Simulation summary

With r²SCAN+rVV10, we obtain for Ba2Ag7 (No. 63) a net magnetic moment μ of 0.00 μ_B/atom.

With r²SCAN+rVV10, we obtain for the (100) surface plane of B2 CaTe a surface energy of 0.31 J/m2.

With r²SCAN+rVV10, we obtain for the (210) surface plane of rock-salt InTe a WF of 4.44 eV.

With vdW-DF-cx, we obtain for TiMo2N2 (No. 166) an average volume per atom of 10.9 Å^3/atom.

Calculations on LiGaNbN3 (No. 4) with at 0 K, r²SCAN yield a largest linear electro-optic coefficient at constant strain of 2.13 pm/V, a maximum clamped EO figure of merit n³r/εr (εr in the field direction) of 2.50 pm/V and a n³r^S in the optimum orientation of 34.0 pm/V.

With r²SCAN+rVV10, we obtain for Au3NbTe4 (No. 215) a density of 8.29 g cm⁻³, an energy relative to competing phases of 1 meV atom⁻¹ and a cohesive energy per atom of 3.77 eV atom⁻¹.

With r2SCAN, we obtain for DyAlB4 (No. 55) an average volume per atom of 10.2 Å^3/atom.

With r²SCAN+rVV10, at 0 K, by one route, we obtain for K4CuIn5Se10 (No. 2) a Ps of 0 μC cm⁻².

Calculations on CdAs2Cl2 (No. 166) with r²SCAN with the gap of HSE06, with independent particles yield an extinction coefficient κ of the film at a wavelength of 193 nm of 1.40 and a Re(ñ) of the film at 193 nm of 1.97.

With r²SCAN+rVV10, we obtain for BiGa2Ge4SbTe12 (No. 1) a formation energy per atom of -0.16 eV atom⁻¹.

With Boltzmann equation in PET-MAD, on a structure that the potential relaxed and DFT didn't, we obtain for CsZnSbTe3 (No. 11) (temperature: 300) a wave-like tunneling fraction of κL at 300 K from the Boltzmann transport equation with a machine learning potential of 19.00 %, a MLIP-BTE ratio of four-phonon to total scattering for heat-conducting modes at T = 300 K of 11.0 %, a phonon mean-free-path at a normalised accumulated thermal conductivity of 0.5 at 300 K (Peierls–Boltzmann equation, ML interatomic potential) of 7.8 nm, a κph(300 K) along a from Boltzmann transport with a machine-learned force field of 0.35 W m-1 K-1, a κ_lat along the b axis at 300 K from the phonon Boltzmann equation with a machine-learned potential of 1.01 W m-1 K-1 and a phonon thermal conductivity along the c axis at 300 K from the BTE with an ML potential of 0.36 W m-1 K-1.

With a learned potential, we obtain for CsTi4Ge2Si2Te4 (No. 35) (pair: Ge Si) a minimum MLIP antisite pair formation energy (cells relaxed with the MLIP, not with DFT) of -0.04 eV and a lowest alternative site-ordering energy with the crystal as zero, by MLIP on cells optimised with the MLIP and not DFT (smallest cells, or any cell when clearly below zero) of 0.0 meV atom⁻¹.